{"formula": "the reaction SiHCl3* → SiCl3* + H* on Si-terminated C54-TiSi2(111) precovered with 8.8 Si per nm²", "case": "1.36 nm² cell", "xc": "r2SCAN+rVV10//rev-vdW-DF2", "remark": "the same calculation in rev-vdW-DF2 missed its lab check on clean surfaces' barriers", "forward activation barrier from the adsorbed reactant [eV]": 0.93, "activation barrier for the back reaction starting from separately adsorbed products [eV]": 1.66, "apparent activation energy relative to the gas-phase reactant [eV]": 0.55}
{"formula": "the reaction Ru(Me-amd)(CO)2* → Ru(Me-amd)(CO)* + CO* on Ru(10-15)", "case": "Me-amd: N,N'-dimethylacetamidinate", "xc": "optB88-vdW//rev-vdW-DF2", "remark": "the same calculation in rev-vdW-DF2 missed its lab check", "forward activation barrier from the adsorbed reactant [eV]": 0.04}